Simulation summary

Formula & Space group & Functional & Bader volume averaged over Nd sites [Å³] & Bader volume averaged over Ru sites [Å³] & Bader volume averaged over Si sites [Å³] \\
\hline
tetragonal NdRuSi$_{3}$ & I4mm & DFT-r2SCAN & 18.6 & 21.1 & 16.1 \\